crystal  symmetry  system  method  remark  net spin magnetisation per cell [μ_B]  maximum local spin moment [μ_B]
Pt₂SnTiS₈  P3m1  neutral platinum-site vacancy (V_Pt) (site 1 of 2), calculated in a cell of 36 atoms  optB88-vdW  doubtful: the moment doesn't fit the electron count, so bands are partly filled on this k-mesh  2.748  0.486
ZnBaCl₄  Pbcn  neutral barium-site vacancy (V_Ba), calculated in a cell of 24 atoms  r2SCAN+D4  -  2  0.243
HfCaGeO₅  C2/c  nitrogen incorporated on the oxygen sublattice (N_O) (site 1 of 3), substitution level 1/20  GGA-PBEsol  -  1  0.666
ScCs₂Cl₅  P4/mmm  hafnium incorporated on the scandium sublattice (Hf_Sc), substitution level 1/4  GGA-PBEsol  -  0.999  0.329
HgCu₂Br₃I  P1  tellurium incorporated on the iodine sublattice (Te_I), substitution level 1/5  GGA-PBEsol  doubtful  0.483  0.068
stannite SnCdCu₂S₄  I-42m  vanadium incorporated on the tin sublattice, substitution level 1/4  GGA-PBEsol  -  0.924  1.010
Ga4P2AsSb  Pm  neutral Ga-on-As antisite, 32-atom cell  HSE  doubtful  0.500  0.060
Ga₂AgNaS₄  I-4  neutral gallium-site vacancy (V_Ga) (site 2 of 2), calculated in a cell of 32 atoms  WC  -  2.986  0.343
NaCrSe2  P-3m1  neutral Se vacancy, 36-atom cell  r2SCAN+rVV10  -  29  3.441
LiGaO2  I-42d  neutral Li vacancy, 32-atom cell  r²SCAN  -  1  0.227
OsBaF₆  R-3m  strontium incorporated on the barium sublattice (Sr_Ba), substitution level 1/4  HLE16  -  8.001  1.696
InNaK₂Br₄  P2/m  calcium incorporated on the sodium sublattice (Ca_Na), substitution level 1/4  mBEEF  -  0.996  0.053
BaLi₂SiTe₄  I-42m  antimony incorporated on the tellurium sublattice (Sb_Te), substitution level 1/16  PBEsol+D3(BJ)  -  0.949  0.214
TiLu₂O₅  C2/c  neutral lutetium-site vacancy (V_Lu), calculated in a cell of 32 atoms  TM  -  1  0.654
B-Ta2O5  C2/c  Ir substituting for Ta, 1 in 8  vdW-DF2  -  2  0.945
NbV3O8  Pm  neutral O vacancy (site 8 of 8), 24-atom cell  HISS  -  8  1.524